{"compound": "Li2ClF", "space_group": "P4/mmm", "method": "LDA", "remark": "doubtful: the cell and its end members may not have kept one structure", "energy of mixing from LiCl and LiF in the Fm-3m structure [meV/atom]": 195.6}